Computed values

An O atom (bonded to 2 Si at 1.62 Å with an angle of 127°; 2.7 Å into the amorphous SiO2 from the SiO2/HfO2 interface nearest the channel's lower face) in a stack of HfO2/nitrided-SiO2 gate stack on Si(001) was studied in HSE06 hybrid DFT (remark: one small model of the interface), where its IAO-derived net atomic charge q(O) in the ground state equals -0.90 e.